DFT results

r²SCAN gives hexagonal ordered Hf0.375Zr0.625N (P-6m2) (+1.5% uniaxial strain along [0001], other dimensions held) an average nearest-neighbour interatomic distance of 2.285 angstrom, a shortest Hf–neighbor distance in the first coordination shell of 2.271 angstrom and a largest Hf–ligand distance in the first coordination shell of 2.277 angstrom. revTPSS predicts that cubic intermetallic MnPdNiIn (F-43m) has a calculated Eg of 0.00 eV. r²SCAN+D3(BJ) gives orthorhombic Ga2NP (Amm2) a cell volume per atom of 18.0 Å³ per atom. PBEsol gives orthorhombic Rb2Zn3GeAs4 (C222) (+2% biaxial strain in the (001) plane) a unit-cell parameter a of 5.871 angstrom, a lattice constant b of 14.85 angstrom, a lattice parameter c of 5.654 angstrom, a density ρ of 4.982 g/cm3, an average nearest-neighbour interatomic distance of 2.732 angstrom and a shortest Zn–neighbor distance in the first coordination shell of 2.550 angstrom. PBEsol predicts that cubic NaPbI3 (sodium lead iodide) (Pm-3m) has an enthalpy of formation of -0.85 eV/atom. PBE predicts that cubic BaSnN3 (barium tin nitride) (Pm-3m) (remark: without LO-TO splitting) has a highest phonon wavenumber at q = 0 (without LO–TO splitting) of 605 cm-1. PBEsol predicts that monoclinic In5Al2N7 (indium aluminum nitride) (C2) (+0.8% biaxial strain in the (001) plane) has an effective mass of electrons of 0.08 m0. PBE predicts that Ti3NbCo8 (R3m) (+3% biaxial strain in the (11-20) plane) has a calculated Eg of 0.00 eV. PW91 predicts that orthorhombic intermetallic LuYZrTa (Pmm2) (at 8 GPa) has a N(E) within ~0.2 eV of EF of 0.923 states/eV per atom and a mean Fermi velocity ⟨vF⟩ of 2.738 10⁵ m/s. PBEsol gives hexagonal VNbN2 (vanadium niobium nitride) (P-6m2) (remark: doubtful) a N(E) within ~0.2 eV of EF of 0.151 states/eV per atom. PET-MAD-S 1.6 (machine-learned potential) gives ZrTi3Si4 (Pm) a Voigt–Reuss–Hill shear modulus of 92.76 GPa and a Young's modulus E in the Hill approximation of 226.5 GPa. PET-OMAD-S (machine-learned potential) gives cubic intermetallic CuZn (Pm-3m) (on the lattice of AuZn) (remark: without LO-TO splitting) a highest phonon wavenumber at q = 0 (without LO–TO splitting) of 116 cm-1. PBEsol gives trigonal intermetallic TiTaW2 (P-3m1) a cell volume per atom of 16.1 Å³ per atom. MACE-MPA-0 (machine-learned potential) predicts that MoPt5 (Cm) (+3% biaxial strain in the (001) plane) has an energy relative to the unstrained structure of 16.48 meV/atom and an average in-plane stress (tensile positive) of 4.779 GPa. SevenNet-l3i5 (machine-learned potential) gives trigonal Nb5MoC3N3 (P3m1) (+0.75% biaxial strain in the (0001) plane) a cell volume per atom of 11.1 Å³ per atom. PBE predicts that rhombohedral Cu2Cd3P10 (copper cadmium phosphide) (R3m) has an effective mass of electrons of 0.23 m0. MEAM (force field) predicts that tetragonal intermetallic Mn2CoFe (P4/mmm) has a Voigt–Reuss–Hill shear modulus of 53.58 GPa, a Young's modulus E in the Hill approximation of 145.2 GPa, an elastic stiffness c11 of 188.2 GPa, an elastic stiffness c12 of 160.7 GPa, an elastic stiffness c13 of 144.6 GPa and an elastic stiffness c33 of 222.7 GPa. WC gives orthorhombic intermetallic NiCu (Cmmm) (at 3 GPa) (remark: doubtful) a N(E) within ~0.2 eV of EF of 0.864 states/eV per atom. r²SCAN predicts that trigonal ZrSi5Ge6 (P3m1) has a density ρ of 4.110 g/cm3, an average nearest-neighbour interatomic distance of 2.421 angstrom, a unit-cell parameter a of 3.935 angstrom, a lattice parameter c of 20.10 angstrom and an avg. NN distance at the Zr site (4 neighbors) of 2.637 angstrom. PBEsol gives cubic intermetallic MnFePd6 (Fm-3m) (+3% biaxial strain in the (001) plane, other dimensions held) an average nearest-neighbour interatomic distance of 2.760 angstrom, a shortest Pd–neighbor distance in the first coordination shell of 2.760 angstrom and a largest Pd–ligand distance in the first coordination shell of 2.800 angstrom. r²SCAN gives tetragonal TaZr2N3 (tantalum zirconium nitride) (I4/mmm) (+1.5% uniaxial strain along [100]) (remark: doubtful) an energy relative to the unstrained structure of 1.946 meV/atom. PBEsol+D3 predicts that tetragonal magnesium chloride (P4_2/mnm) (+2% biaxial strain in the (001) plane, other dimensions held) has a hole effective mass (harmonic mean over directions) of 1.489 m0, an energy relative to the unstrained structure of 4.797 meV/atom and an average in-plane stress (tensile positive) of 1.848 GPa. PBE predicts that monoclinic KFeSe2 (potassium iron selenide) (C2/c) (-1.5% biaxial strain in the (001) plane) (remark: not the ground state) has a magnetic moment of 0.72 μB/atom. AM05 predicts that tetragonal tungsten dioxide (I4_1/amd) has a N(E) within ~0.2 eV of EF of 0.286 states/eV per atom.